DFT results

calcium zinc germanide CaZn₂Ge₂ (space group #139), relaxed using the r2SCAN functional by LAK => specific Sharvin conductance, (001) plane 0.267 ×10¹⁵ S/m², specific Sharvin conductance, (100) plane 0.308 ×10¹⁵ S/m², specific Sharvin conductance, (110) plane 0.312 ×10¹⁵ S/m², specific Sharvin conductance, (101) plane 0.308 ×10¹⁵ S/m², specific Sharvin conductance, (111) plane 0.310 ×10¹⁵ S/m²
barium ruthenium phosphide BaRu₂P₂ (space group #139), relaxed using the r2SCAN functional by LAK => specific Sharvin conductance, (001) plane 0.212 ×10¹⁵ S/m², specific Sharvin conductance, (100) plane 0.357 ×10¹⁵ S/m², specific Sharvin conductance, (110) plane 0.349 ×10¹⁵ S/m², specific Sharvin conductance, (101) plane 0.349 ×10¹⁵ S/m², specific Sharvin conductance, (111) plane 0.343 ×10¹⁵ S/m²
A15 Mo3Sn (space group Pm-3n) by RPBE (remark: not checked against measurements) => specific Sharvin conductance, (001) plane 0.755 ×10¹⁵ S/m², specific Sharvin conductance, (110) plane 0.734 ×10¹⁵ S/m², specific Sharvin conductance, (111) plane 0.734 ×10¹⁵ S/m², average Sharvin conductance per unit area over all plane orientations 0.742 ×10¹⁵ S/m²
B2 HfRu (space group Pm-3m), r2SCAN structure by hybrid DFT (HSE06) => specific Sharvin conductance, (001) plane 0.280 ×10¹⁵ S/m², specific Sharvin conductance, (110) plane 0.277 ×10¹⁵ S/m², specific Sharvin conductance, (111) plane 0.276 ×10¹⁵ S/m²
hafnium triiodide (space group #193), relaxed using the r2SCAN functional by DFT-PBEsol (remark: without dispersion, so weakly bound layers or chains may lie too far apart) => specific Sharvin conductance, (0001) plane 0.204 ×10¹⁵ S/m², specific Sharvin conductance, (101̄0) plane 0.0778 ×10¹⁵ S/m², specific Sharvin conductance, (112̄0) plane 0.0772 ×10¹⁵ S/m², specific Sharvin conductance, (101̄1) plane 0.171 ×10¹⁵ S/m²
Ta₂Co intermetallic (space group #140), relaxed using the r2SCAN functional by DFT (r2SCAN) => specific Sharvin conductance, (001) plane 0.587 ×10¹⁵ S/m², specific Sharvin conductance, (100) plane 0.592 ×10¹⁵ S/m², specific Sharvin conductance, (110) plane 0.597 ×10¹⁵ S/m², specific Sharvin conductance, (101) plane 0.602 ×10¹⁵ S/m², specific Sharvin conductance, (111) plane 0.616 ×10¹⁵ S/m²
MoB (space group I41/amd), r2SCAN structure by DFT-PBEsol => specific Sharvin conductance, (001) plane 0.592 ×10¹⁵ S/m², specific Sharvin conductance, (100) plane 0.782 ×10¹⁵ S/m², specific Sharvin conductance, (110) plane 0.761 ×10¹⁵ S/m², specific Sharvin conductance, (101) plane 0.778 ×10¹⁵ S/m², specific Sharvin conductance, (111) plane 0.759 ×10¹⁵ S/m²
bcc rubidium, relaxed using the r2SCAN functional by hybrid DFT (HSE06) => specific Sharvin conductance, (001) plane 0.285 ×10¹⁵ S/m², specific Sharvin conductance, (110) plane 0.283 ×10¹⁵ S/m², specific Sharvin conductance, (111) plane 0.285 ×10¹⁵ S/m²
niobium ruthenium phosphide NbRuP (space group #62), crystal structure from r2SCAN, cell edges b, a, c in order of increasing length by LAK => specific Sharvin conductance, (001) plane 0.135 ×10¹⁵ S/m², specific Sharvin conductance, (100) plane 0.186 ×10¹⁵ S/m², specific Sharvin conductance, (010) plane 0.201 ×10¹⁵ S/m², specific Sharvin conductance, (110) plane 0.205 ×10¹⁵ S/m², specific Sharvin conductance, (101) plane 0.169 ×10¹⁵ S/m², specific Sharvin conductance, (011) plane 0.193 ×10¹⁵ S/m²
orthorhombic tungsten ditelluride, r²SCAN geometry, a < b < c setting by hybrid DFT (HSE06) (remark: without dispersion, so weakly bound layers or chains may lie too far apart; its Fermi surface is small, so slight doping could change this greatly; this method found a gap on its coarse mesh, which may be false) => specific Sharvin conductance, (001) plane 0.00913 ×10¹⁵ S/m², specific Sharvin conductance, (100) plane 0.0286 ×10¹⁵ S/m², specific Sharvin conductance, (010) plane 0.0257 ×10¹⁵ S/m², specific Sharvin conductance, (110) plane 0.0279 ×10¹⁵ S/m², specific Sharvin conductance, (101) plane 0.0280 ×10¹⁵ S/m², specific Sharvin conductance, (011) plane 0.0240 ×10¹⁵ S/m²
NbRhSi (space group Pnma), r2SCAN structure, axes b < a < c by DFT (r2SCAN) => specific Sharvin conductance, (111) plane 0.157 ×10¹⁵ S/m²
YPd intermetallic (space group #63) by RPBE (remark: not checked against measurements) => specific Sharvin conductance, (111) plane 0.645 ×10¹⁵ S/m², average Sharvin conductance per unit area over all plane orientations 0.583 ×10¹⁵ S/m²
CaPt₂ intermetallic (space group #194), relaxed using the r2SCAN functional by DFT-PBEsol => specific Sharvin conductance, (0001) plane 0.341 ×10¹⁵ S/m², specific Sharvin conductance, (101̄0) plane 0.368 ×10¹⁵ S/m², specific Sharvin conductance, (112̄0) plane 0.385 ×10¹⁵ S/m², specific Sharvin conductance, (101̄1) plane 0.377 ×10¹⁵ S/m²
barium aluminum germanide Ba₃Al₂Ge₂ (space group #71), r²SCAN geometry, a < b < c setting by r2SCAN with spin–orbit coupling => specific Sharvin conductance, (001) plane 0.0460 ×10¹⁵ S/m², specific Sharvin conductance, (100) plane 0.240 ×10¹⁵ S/m², specific Sharvin conductance, (010) plane 0.158 ×10¹⁵ S/m², specific Sharvin conductance, (110) plane 0.223 ×10¹⁵ S/m², specific Sharvin conductance, (101) plane 0.235 ×10¹⁵ S/m², specific Sharvin conductance, (011) plane 0.153 ×10¹⁵ S/m²
SrCd₂ intermetallic (space group #74), r²SCAN geometry, a < b < c setting by DFT-PBEsol => specific Sharvin conductance, (001) plane 0.380 ×10¹⁵ S/m², specific Sharvin conductance, (100) plane 0.399 ×10¹⁵ S/m², specific Sharvin conductance, (010) plane 0.374 ×10¹⁵ S/m², specific Sharvin conductance, (110) plane 0.393 ×10¹⁵ S/m², specific Sharvin conductance, (101) plane 0.397 ×10¹⁵ S/m², specific Sharvin conductance, (011) plane 0.379 ×10¹⁵ S/m²
fluorite-type LuH2 (space group Fm-3m), r2SCAN structure by DFT-PBEsol => specific Sharvin conductance, (001) plane 0.494 ×10¹⁵ S/m², specific Sharvin conductance, (110) plane 0.534 ×10¹⁵ S/m², specific Sharvin conductance, (111) plane 0.568 ×10¹⁵ S/m²
sodium zinc antimonide NaZn₄Sb₃ (space group #194), relaxed using the r2SCAN functional by DFT (r2SCAN) (remark: its Fermi surface is small, so slight doping could change this greatly; it has a gap, or nearly one, in some functional, so may be no metal) => specific Sharvin conductance, (0001) plane 0.00731 ×10¹⁵ S/m², specific Sharvin conductance, (101̄0) plane 0.0230 ×10¹⁵ S/m², specific Sharvin conductance, (112̄0) plane 0.0234 ×10¹⁵ S/m², specific Sharvin conductance, (101̄1) plane 0.0228 ×10¹⁵ S/m²
lead tantalum selenide PbTaSe₂ (space group #187), relaxed using the r2SCAN functional by LAK (remark: the lattice has imaginary phonons at 295 K in one or more functionals) => specific Sharvin conductance, (0001) plane 0.157 ×10¹⁵ S/m², specific Sharvin conductance, (101̄0) plane 0.450 ×10¹⁵ S/m², specific Sharvin conductance, (112̄0) plane 0.432 ×10¹⁵ S/m², specific Sharvin conductance, (101̄1) plane 0.446 ×10¹⁵ S/m²
SrAuIn intermetallic (space group #62), crystal structure from r2SCAN, cell edges b, a, c in order of increasing length by DFT-PBEsol => specific Sharvin conductance, (001) plane 0.310 ×10¹⁵ S/m², specific Sharvin conductance, (100) plane 0.254 ×10¹⁵ S/m², specific Sharvin conductance, (010) plane 0.323 ×10¹⁵ S/m², specific Sharvin conductance, (110) plane 0.313 ×10¹⁵ S/m², specific Sharvin conductance, (101) plane 0.288 ×10¹⁵ S/m², specific Sharvin conductance, (011) plane 0.327 ×10¹⁵ S/m²
Pd2In (space group Pnma), r2SCAN structure, axes b < a < c by DFT-PBEsol => specific Sharvin conductance, (001) plane 0.667 ×10¹⁵ S/m², specific Sharvin conductance, (100) plane 0.414 ×10¹⁵ S/m², specific Sharvin conductance, (010) plane 0.598 ×10¹⁵ S/m², specific Sharvin conductance, (110) plane 0.537 ×10¹⁵ S/m², specific Sharvin conductance, (101) plane 0.488 ×10¹⁵ S/m², specific Sharvin conductance, (011) plane 0.651 ×10¹⁵ S/m²
TaFeP (space group Pnma), r2SCAN structure, axes b < a < c by LAK => specific Sharvin conductance, (001) plane 0.190 ×10¹⁵ S/m², specific Sharvin conductance, (100) plane 0.168 ×10¹⁵ S/m², specific Sharvin conductance, (010) plane 0.233 ×10¹⁵ S/m², specific Sharvin conductance, (110) plane 0.214 ×10¹⁵ S/m², specific Sharvin conductance, (101) plane 0.185 ×10¹⁵ S/m², specific Sharvin conductance, (011) plane 0.227 ×10¹⁵ S/m²
YNi₂ intermetallic (space group #227), relaxed using the r2SCAN functional by DFT-PBEsol => specific Sharvin conductance, (001) plane 0.320 ×10¹⁵ S/m², specific Sharvin conductance, (110) plane 0.340 ×10¹⁵ S/m², specific Sharvin conductance, (111) plane 0.351 ×10¹⁵ S/m²
LiAuSn (space group P63/mmc), r2SCAN structure by hybrid DFT (HSE06) => specific Sharvin conductance, (0001) plane 0.639 ×10¹⁵ S/m², specific Sharvin conductance, (101̄0) plane 0.488 ×10¹⁵ S/m², specific Sharvin conductance, (112̄0) plane 0.487 ×10¹⁵ S/m², specific Sharvin conductance, (101̄1) plane 0.577 ×10¹⁵ S/m²
Zr₂Ga₃ intermetallic (space group #43), r2SCAN-optimized geometry with lattice parameters c < a < b by DFT-PBEsol => specific Sharvin conductance, (111) plane 0.437 ×10¹⁵ S/m²
Y3Os8B6 (space group Fmmm), r2SCAN structure, axes a < b < c by DFT-PBEsol => specific Sharvin conductance, (111) plane 0.486 ×10¹⁵ S/m²
titanium diarsenide (space group #58), r2SCAN-optimized geometry with lattice parameters c < a < b by DFT (r2SCAN) => specific Sharvin conductance, (001) plane 0.120 ×10¹⁵ S/m², specific Sharvin conductance, (100) plane 0.0805 ×10¹⁵ S/m², specific Sharvin conductance, (010) plane 0.152 ×10¹⁵ S/m², specific Sharvin conductance, (110) plane 0.108 ×10¹⁵ S/m², specific Sharvin conductance, (101) plane 0.119 ×10¹⁵ S/m², specific Sharvin conductance, (011) plane 0.124 ×10¹⁵ S/m²
Ti₃Pt₅ intermetallic (space group #72), r2SCAN-optimized geometry with lattice parameters a < c < b by LAK => specific Sharvin conductance, (111) plane 0.382 ×10¹⁵ S/m²
scandium palladium silicide Sc₅Pd₄Si₆ (space group #71), r²SCAN geometry, a < b < c setting by r2SCAN with spin–orbit coupling => specific Sharvin conductance, (001) plane 0.135 ×10¹⁵ S/m², specific Sharvin conductance, (100) plane 0.268 ×10¹⁵ S/m², specific Sharvin conductance, (010) plane 0.184 ×10¹⁵ S/m², specific Sharvin conductance, (110) plane 0.255 ×10¹⁵ S/m², specific Sharvin conductance, (101) plane 0.260 ×10¹⁵ S/m², specific Sharvin conductance, (011) plane 0.173 ×10¹⁵ S/m²
NbSn₂ intermetallic (space group #70), r²SCAN geometry, a < b < c setting by DFT-PBEsol => specific Sharvin conductance, (111) plane 0.364 ×10¹⁵ S/m²
rock-salt ScAs (space group Fm-3m), r2SCAN structure by r2SCAN with spin–orbit coupling => specific Sharvin conductance, (001) plane 0.140 ×10¹⁵ S/m², specific Sharvin conductance, (110) plane 0.141 ×10¹⁵ S/m², specific Sharvin conductance, (111) plane 0.144 ×10¹⁵ S/m²
LaNi2Si (space group R-3m) by TASK (remark: not checked against measurements) => specific Sharvin conductance, (0001) plane 0.327 ×10¹⁵ S/m², specific Sharvin conductance, (101̄0) plane 0.723 ×10¹⁵ S/m², specific Sharvin conductance, (112̄0) plane 0.709 ×10¹⁵ S/m², specific Sharvin conductance, (101̄1) plane 0.719 ×10¹⁵ S/m², average Sharvin conductance per unit area over all plane orientations 0.617 ×10¹⁵ S/m²
C15 TiCr₂ by DFT (r2SCAN) (remark: not checked against measurements) => specific Sharvin conductance, (001) plane 0.556 ×10¹⁵ S/m², specific Sharvin conductance, (110) plane 0.568 ×10¹⁵ S/m², specific Sharvin conductance, (111) plane 0.566 ×10¹⁵ S/m², average Sharvin conductance per unit area over all plane orientations 0.568 ×10¹⁵ S/m²